First-principles data

Task: estimate the LDA result for a neutral vacant Sb site (Va_Sb) in ordered In0.5Al0.5P0.5Sb0.5 (R3m) (28 atoms/cell).
Answer: average outward displacement of the defect's nearest neighbors -0.311 Å and maximum change in position of a host atom 0.660 Å